We ran r²SCAN on hexagonal Nb3AlC2 in P6_3/mmc and found that its E_form is -0.6 eV atom⁻¹. We ran HSE06 on CaCu6O8 in Fm-3m and found that its E_form is -0.9 eV atom⁻¹.